DFT results

transition-state theory on r2SCAN+rVV10 predicts that the reaction OH* + MeSO3H → O3SMe* + H2O (MeSO3H = methanesulfonic acid) on amorphous SiO2 with 4.1 OH per nm² (1.45 nm² cell, gas at 10 Pa) (remark: this method missed its lab check on sticking probabilities; one patch of a glass that a learned potential made; the slab has a lower form) has an Arrhenius activation energy of the reaction from the adsorbed state at 250 °C of 0.57 eV, a log10 A (s⁻¹), reaction from the adsorbed state, 250 °C of 11.0, a log10 of the first-order rate constant for reaction of the adsorbed species, in s⁻¹, at 250 °C of 5.5, a base-10 logarithm of the reverse rate coefficient in s⁻¹ at 250 °C of 8.6 and a lg of the reactive collision probability at the surface at 250 °C of -1.6.